First-principles data

When vanadium nitride in Fm-3m, no. 225 (under [100] uniaxial tensile stress) is calculated with r2SCAN meta-GGA (remark: in r2SCAN the structure is unstable, or nearly so, even before it's strained), the Young's modulus E in the linear elastic regime is 575 GPa.